Crystal & Symmetry & Case & Method & Result \\
\hline
ZrHf$_3$S$_5$Se$_3$ & Cm, no. 8 & - & r2SCAN+D3(BJ) & cell length a 24.93 Å; unit-cell edge length b 3.684 Å; c-axis lattice parameter 6.377 Å; theoretical density 5.997 g/cm³; avg. NN distance r$_{NN}$ 2.573 Å; β (conventional cell) 104.5 deg \\
Zr$_2$SrBaO$_6$ & P4/mmm, no. 123 & under biaxial strain of +2% in the (001) plane & HSE06@PBE & calculated energy band gap 4.95 eV \\